DFT results

Task: estimate the r²SCAN result for InTaS2 (P-6m2).
Answer: volume 21 Å³/atom

Task: estimate the r²SCAN result for the (113) facet of ZrMnPt6 (P4/mmm).
Answer: surface energy 2.1 J/m2

Q: What does r²SCAN give for CsK2AlO3 (C2/m)?
A: The shear modulus is 16 GPa and the Young's modulus is 44 GPa.

Task: estimate the MS2 result for RbZnBi (P6_3/mmc).
Answer: volume 35 Å³/atom

Q: What does r²SCAN give for La2ZnPdO6 (P2_1/c)?
A: The computed band gap is 1.7 eV.

Q: What does r²SCAN give for the (201) facet of MnFeGa (Pnma)?
A: The work function is 4.1 eV.

Q: What does HSE06 give for Mg2Cr3O8 (P63mc)?
A: The computed least direct gap is 2.18 eV, the density is 4.12 g/cm³ and the energy above competing phases is 82 meV/atom.

Q: What does the RPA on the volume (on PBEsol's orbitals) give for NaLa2TaO6 (P21/c)?
A: The volume by the RPA is 13.81 Å³ per atom.

Q: What does r²SCAN give for MnOs3 (P6_3/mmc)?
A: The bulk modulus is 276 GPa.

Task: estimate the r²SCAN result for the (01-12) surface of Ti3TaIn2N2 (P3m1).
Answer: surface energy 1.7 J/m2

Task: estimate the the relaxation of a second structure type (r²SCAN) result for LaNiSb (F-43m).
Answer: computed functional's gap in the ZrBeSi-type form 0.00 eV

Q: What does GGA-PBEsol give for the (21-30) facet of GdHg3 (P6_3/mmc)?
A: The surface energy is 0.8 J/m2.